[PBEsol on r2SCAN geometries] TaC (tantalum monocarbide) in #225, Be diffusion via vacancies, occupying the Ta lattice site, associated with a missing Ta atom (remark: not checked against measurements; the lowest pair isn't fully relaxed): binding energy of the solute–vacancy pair (positive values mean binding) = -0.08 eV